At the rev-vdW-DF2 level, ScCp3 adsorbed on Al/Sc-terminated Al3Sc(111) precovered with 10.3 Sc per nm² (slab area 2.03 × 10⁻¹⁴ cm² per cell) (remark: this method missed its lab check on clean surfaces; an adsorbed state may be short-lived; it may split as it lands) shows an adsorption energy (negative values indicate binding) of -4.06 eV.

According to HSE06-D3//r²SCAN+rVV10, CHF3 on the fully Si–Cl terminated Si(111) surface (coverage 0.87 × 10¹⁴ cm⁻², molecular state) (remark: not checked against measurements) has an E_ads (negative for stable adsorption) of -0.14 eV.

According to optB88-vdW//rev-vdW-DF2, AlCpCl2 adsorbed on Al-terminated NiAl(100) (remark: the same calculation in rev-vdW-DF2 missed its lab check; an adsorbate's ring lies on the surface, and has nearly left its metal; some starts fell apart, so it may be short-lived) has an adsorption energy (negative values indicate binding) of -3.38 eV and a formation energy (reference phases: Al(s), CH4(g), HCl(g), H2(g)) of 0.04 eV.

According to rev-vdW-DF2//r²SCAN+rVV10, C2H6 adsorbed on bare wurtzite ZnO(10-10) (coverage 0.75 per nm², intact) has an E_ads (negative for stable adsorption) of -0.33 eV.